[PBEsol] Na₃PN₂O₆ (#44) (remark: doubtful): m_e* = 2.21 m_e
[LDA] Sr₂ZrSnO₆ (#87): m_e* = 0.50 m_e
[PBE] InGa2Al3As6 (P1): m_e* = 0.06 m_e
[PBE] Sn₂GeSiN₄ (#28): m_e* = 0.31 m_e
[rev-vdW-DF2] SnGeSSe3 (Pm), sheet, 1 layer (remark: doubtful: the gap is so narrow that the bands may be inverted): m_e* = 0.37 m_e
[rev-vdW-DF2] WSeTe (#186), free-standing 2D crystal, thickness 1 layer (remark: doubtful): m_e* = 0.38 m_e
[PBEsol] Sn₄P₄I₃Br (#8): m_e* = 0.44 m_e
[r2SCAN] Ca2CrMoO8 (I-4m2) (remark: doubtful): m_e* = 2.08 m_e
[PBEsol] ScInAlN₃ (#156): m_e* = 0.53 m_e
[PBEsol] Li₂AgCu₂Cl₅ (#12): m_e* = 0.35 m_e
[LDA] Sc4ZrTi2O12 (R-3): m_e* = 2.37 m_e
[PBEsol] SnSi2Ge3N8 (Pm): m_e* = 0.31 m_e
[rSCAN] α-quartz SiO2 (P3221): m_e* = 0.49 m_e; vs experiment: SiO2 (amorphous): electron mass 0.5 m_e (film, tunnelling effective mass, thermally grown thin oxide, Fowler-Nordheim tunnelling)
[PBE+D3(BJ)] WMo3S8 (Cm): m_e* = 0.65 m_e
[PBE] Ga₃Al₂PSb₂As₂ (#8): m_e* = 0.05 m_e
[LDA] Sb₄SeS₃Te₂ (#6) (remark: doubtful: the gap is so narrow that the bands may be inverted): m_e* = 0.14 m_e
[LDA] CdH2O2 (P-3m1), sheet, 3 layers: m_e* = 0.30 m_e
[mBJ] Sc₃B₂Al₃N₈ (#6): m_e* = 0.49 m_e
[PBE] Zn₂HfGeO₆ (#146): m_e* = 0.31 m_e
[rSCAN] MoSeTe (#186): m_e* = 0.50 m_e
[GLLB-SC] Mg₂CdZn₃Se₆ (#157): m_e* = 0.16 m_e
[mBJ] PbSrSn₂O₆ (#123): m_e* = 0.29 m_e
[mBJ] Mg2CdSnZn4O8 (P1) (remark: doubtful): m_e* = 0.98 m_e
[PBEsol] 3R-molybdenum(IV) sulfide (#160), free-standing 2D crystal, 3-layer stack: m_e* = 0.76 m_e
[PBEsol] Na4H3F (Pm-3m): m_e* = 0.46 m_e
[PBEsol] Ca₂Mg₂OF₆ (#59): m_e* = 0.50 m_e
[PW91] Au₃NbSe₃S (#160): m_e* = 0.21 m_e
[LDA] Ca₄SbAsSe (#156) (remark: doubtful): m_e* = 0.19 m_e
[PBEsol] Li₄Si₂PN₃ (#38): m_e* = 0.33 m_e
[LDA] Zn₃AlGaO₆ (#6): m_e* = 0.24 m_e
[r2SCAN] ordered Sn₀.₁Ge₀.₁Si₀.₈ (#1) (remark: doubtful): m_e* = 0.26 m_e
[PBEsol] Mg₃CdH₅F₃ (#38): m_e* = 0.48 m_e